Computed values

RPBE predicts that the (130) surface of Sn4Se4Br (space group I4/m) has a γ_surf of 0.02 J/m2.